Calculated properties

DFT (PBEsol) predicts that Ag4SiGeTe6 [Cm, monoclinic] has a lowest zone-centre optic mode frequency (negative when imaginary) of 25.16 cm^-1.

DFT (PBEsol) gives AgCuAl [I4mm] a ρ of 7.776 g/cm3, an avg. NN distance rNN of 2.587 Å, a unit-cell parameter a of 3.123 Å, a c-axis lattice parameter of 8.688 Å and a mean distance d_avg of the 14 nearest atoms from the Al site of 2.809 Å.

PBEsol+SOC gives K2CuIrH6 [P-3m1] (+1% biaxial strain in the (0001) plane, other dimensions held) a theoretical direct band gap of 1.713 eV.

HSE06 hybrid DFT gives AlIr2ZrY [I-4m2, tetragonal] ([001] axis strained uniaxially by -2.4%) (remark: without LO-TO splitting) a highest-frequency Γ mode without LO–TO splitting of 333 cm^-1.

HSE06 hybrid DFT gives Cu3Ag2Pt [P-6m2, hexagonal] a lowest zone-centre optic mode frequency (negative when imaginary) of 37.99 cm^-1.

DFT (PBEsol) gives ZnRuBa2O6 [Fm-3m, cubic] ([111] axis strained uniaxially by -2%) (remark: not the ground state) a lowest zone-centre optic mode frequency (negative when imaginary) of 104.1 cm^-1.

r²SCAN-L predicts that SrBa3N4Br2 [P1, triclinic] has a theoretical band-gap energy of 0.00 eV.

r2SCAN meta-GGA predicts that Be3MgO4 [P6_3mc, hexagonal] has an electron effective mass of 0.51 m0.